Simulation summary

Calculations on tetragonal Ru2Co8In5Ga (I4/mmm, no. 139) with PBEsol+SOC yield a net magnetic moment μ of 0.6 μB per atom.
With DFT (r2SCAN), we obtain for orthorhombic Fe3Co3PdNi5 (Pmm2, no. 25) (P = 4 GPa) a net magnetic moment μ of 1.5 μB per atom.
Calculations on tetragonal ZrTaTi2V2Ru2 (P-4m2, no. 115) with r2SCAN+D3(BJ) yield a calculated E_gap of 0.0 eV.
With rVV10, we obtain for C6H4N2Se (P21/c) (at 6 GPa) (remark: without LO-TO splitting) a highest phonon wavenumber at q = 0 (without LO–TO splitting) of 3179 1/cm.
Calculations on triclinic C10H6Cl2N2S2 (P-1, no. 2) (P = 3 GPa) with rVV10 yield an electron band mass of 0.73 mₑ.
Calculations on CrHgO2 (R-3m) (spins up-down-up-down) with hybrid DFT (HSE06) yield a calculated E_gap of 0.0 eV.
Calculations on Na2CuPS4 (I-42m) with MACE-MPA-0 (machine-learned potential) yield an average volume per atom of 22 A^3/atom.
With DFT (r2SCAN), we obtain for rhombohedral TlIBr6 (R-3m, no. 166) an electron band mass of 0.44 mₑ.
Calculations on tetragonal VRh (P4/mmm, no. 123) (+2% strain along [100], no Poisson relaxation) with TASK yield a density of states N(E) averaged over approximately EF ± 0.2 eV of 1.043 states/eV per atom and a mean Fermi speed of 4.524 10⁵ m/s.
Calculations on trigonal AlGeS3 (P-31m, no. 162) with vdW-DF3-opt2 yield a ΔHf of -0.8 eV per atom.
Calculations on tetragonal SrCaMg2Cu4 (P4/mmm, no. 123) (uniaxial strain ε = -2% along [100]) with DFT (r2SCAN) yield a density of states N(E) averaged over approximately EF ± 0.4 eV of 0.415 states/eV per atom, an E(ε) − E(0) of 0.778 meV per atom and a longitudinal stress in uniaxial tension (+) or compression (−) of -0.376 GPa.
Calculations on NbPtSTe3 (P3m1) with r2SCAN+rVV10 yield an average volume per atom of 26 A^3/atom.